A Ga atom (bonded to 4 O at 1.80 to 1.95 Å) in underdense amorphous InGaZnO4 of density 5.53 g/cm³ (defect-free, melt-quenched sample 1) was studied in r2SCAN with semicore states (remark: such values missed their lab check; a learned potential made the glass), where its quadrupole coupling C_Q of ⁷¹Ga equals 27.4 MHz.